DFT results

formula	symmetry	method	B0 [GPa]
In5PBiSb3	No. 160	PET-MAD-S 1.6 (machine-learned potential)	44